| Crystal | Space group | System | Functional | Remark | Relative energy E_rel (reference: Pmmm structure) [meV atom⁻¹] |
|---|---|---|---|---|---|
| orthorhombic CsPbI₂Br | Pmmm, No. 47 | P21/m before relaxation | WC | doubtful: it includes the strain energy of another functional's geometry | -0.08 |